compound, functional, remark, thermodynamic threshold (T = 0 K) [eV]
the gas-phase dissociative electron attachment e⁻ + Mo(NtBu)2H2 → Mo(NtBu)H2⁻ + NtBu, r²SCAN-D4//ωB97X-D3(BJ), not checked against measurements; the double hybrid and the other functionals disagree, 3.97